Task: estimate the DD-r2SCAN result for Ge on Al's site next to a vacancy of O in α-Al2O3 (space group R-3c) (net spin 0 μB at charge +3 and 1 μB at charge +2, in a metastable form at charge +2) (remark: one charge is never the lowest (negative U); the pair isn't bound at some charges; such values missed their lab check).
Answer: relaxation energy (charge +3, from the geometry of charge +2) 1.73 eV, Huang Rhys factor (charge +3, from the geometry of charge +2) 30, effective phonon energy (charge +3, along the +3/+2 configuration coordinate) 51 meV, relaxation energy (charge +2, from the geometry of charge +3) 1.68 eV, Huang Rhys factor (charge +2, from the geometry of charge +3) 29 and effective phonon energy (charge +2, along the +3/+2 configuration coordinate) 51 meV

Task: estimate the LAK on r2SCAN geometries result for a Zn atom (neighbours O at 1.95, 2.01, 2.03 and 2.15 Å; nearest metal Zn at 2.73 Å; 5.11 Å from the defect) at an O vacancy holding one H (charge 0; as H on metal; the missing O was bonded to 2 Ga and 1 Zn; nearest metals Ga at 1.7 Å, Zn at 2.0 Å, Ga at 2.9 Å, Zn at 3.0 Å and Zn at 3.3 Å) in non-crystalline Ga-Zn oxide of metal composition Ga:Zn = 1:5 (remark: not checked against measurements; a learned potential made the glass; it may ionize in a larger cell; the isotropic part lacks core polarization; this form is never the stable one in HSE06).
Answer: isotropic ⁶⁷Zn hyperfine coupling 14.1 MHz, principal ⁶⁷Zn hyperfine value (smallest in size) 13.7 MHz, principal ⁶⁷Zn hyperfine value (middle in size) 13.8 MHz and principal ⁶⁷Zn hyperfine value (largest in size) 14.8 MHz

Task: estimate the TASK result for N-for-Si substitution near the SiO2/Si(001) interface (1.5 Å into the Si from interface 2, at a site bonded to 2 O + 2 Si) (remark: one site in one model; a nearby site is lower; a lower state of another sort isn't counted; includes a wider rearrangement of the stack; its rebonding leaves an atom further out short of a bond; the same calculation in HSE06 missed its lab check).
Answer: effective correlation energy U (charge 0) 0.53 eV, effective correlation energy U (charge -1) 3.46 eV and effective correlation energy U (charge -2) -2.27 eV

Q: What does r2SCAN give for Zr on Al's site next to interstitial H in wurtzite AlN (space group P63mc) (charge 0, Cs symmetry, atom: the defect's H, with 2 Al, 1 Zr and 1 N as neighbours)?
A: The single-atom (Einstein) wavenumber (stiffest axis, with all other atoms held) is 1846 cm-1, the single-atom (Einstein) wavenumber (middle axis, with all other atoms held) is 1441 cm-1 and the single-atom (Einstein) wavenumber (softest axis, with all other atoms held) is 1254 cm-1.

Task: estimate the r2SCAN+rVV10//rev-vdW-DF2 result for the transfer of one hydrogen atom from CH3CH(CH3)OH* to the surface, leaving CH3C(CH3)OH*, on Ir(111) initially covered with 1.9 Cp rings/nm² (1.61 nm² cell) (remark: the same calculation in rev-vdW-DF2 missed its lab check on clean surfaces' barriers; the layer has a lower arrangement that the search missed).
Answer: activation barrier from the adsorbed reactant 0.80 eV

Task: estimate the transition-state theory with Eckart tunneling on ωB97M-V//ωB97X-D3(BJ) result for the exchange reaction GeCl3CH2CH3(g) + Zn(C2H5)2(g) → GeCl2(CH2CH3)2(g) + Zn(C2H5)Cl(g) (remark: not checked against measurements).
Answer: log10 of the rate constant in cm³ molecule⁻¹ s⁻¹ (100 °C, high-pressure limit) -26.3, log10 of the rate constant in cm³ molecule⁻¹ s⁻¹ (200 °C, high-pressure limit) -24.3, log10 of the rate constant in cm³ molecule⁻¹ s⁻¹ (300 °C, high-pressure limit) -22.9 and log10 of the rate constant in cm³ molecule⁻¹ s⁻¹ (400 °C, high-pressure limit) -21.9

Q: What does r2SCAN give for a Ga atom (bonded to 4 O; 2.85 Å from the defect) at an O vacancy holding one H (charge +1; as H on metal; the missing O was bonded to 3 Ga; nearest metals Ga at 1.8 Å, Ga at 2.1 Å, Ga at 2.9 Å, Ga at 3.1 Å and Ga at 3.7 Å) in non-crystalline Ga-Zn oxide of metal composition Ga:Zn = 5:1 (remark: not checked against measurements; a learned potential made the glass; includes a lasting rearrangement of the glass; without the cell's charged background, about 0.2 eV higher per unit of positive charge; with the core hole its sign may differ)?
A: The initial-state Ga 1s binding-energy shift (relative to its element's mean in the defect-free film) is 0.26 eV and the initial-state Ga 1s binding-energy shift (relative to the same atom without the defect) is 0.57 eV.

Task: estimate the r2SCAN result for the Si_La-Zr_La associate in A-type lanthanum oxide (charge +2) (remark: such values missed their lab check, which had only other elements).
Answer: initial-state La 3d binding-energy shift from the perfect crystal (mean over 2 atoms 3.2 Å from the defect's centre) 0.46 eV, initial-state La 3d binding-energy shift from the perfect crystal (one atom 4.9 Å from the defect's centre) 0.48 eV and initial-state La 3d binding-energy shift from the perfect crystal (one atom 5.1 Å from the defect's centre) -0.03 eV

Q: What does LAK on r2SCAN geometries give for cubic SrTiO3:W (Pm-3m) with W_Ti on 3.7% of Ti sites, 6.2×10²⁰ cm⁻³ (periodic array of neutral dopants, at the undoped r2SCAN lattice, no spin-orbit coupling) (remark: not checked against measurements)?
A: The shift on doping of the lowest level into which the valence band edge splits is -0.206 eV, the spectral weight of the lowest level into which the valence band edge splits is 15 %, the shift on doping of the second-lowest level into which the valence band edge splits is -0.049 eV and the spectral weight of the second-lowest level into which the valence band edge splits is 84 %.

Q: What does r2SCAN give for the point defect Re_Ce in cubic ceria (remark: this charge state isn't settled)?
A: The distance from the Re atom to its nearest neighbour, O (charge -1) is 1.93 Å and the displacement of the Re atom from the lattice site (charge -1) is 0.21 Å.

Q: What does rev-vdW-DF2 give for an ordered monolayer of the amine C12H27N (R-NH2 → RNH2*, R = dodecyl) on bare CoSi2(111), ending in a Si-Co-Si trilayer (3.28 molecules per nm², 2 per cell)?
A: The number of gauche bonds in the tails is 0 per cell, the mean number of bonds to the surface is 1 per molecule and the mean bond length from the molecule's N to the surface's Si is 2.05 Å.

Q: What does r2SCAN+rVV10 give for the etch step (*Ge)SiH3 + H2O(g) → *GeH + SiH3(OH)(g) (H2O breaking the last Si-Ge back bond) on slab of Ge(111) whose top-layer atoms are each capped with one H (1.25 nm² cell)?
A: The length of the new Ge-H bond in the product is 1.54 Å.